Calculated properties

| Crystal | Functional | Remark | Vacuum work function of the electrode cleaved from the insulator [eV] | Rigid work of separation [J/m²] |
|---|---|---|---|---|
| CdMo on amorphous HfO2 | r2SCAN | a learned potential made the glass | 3.891 | 0.870 |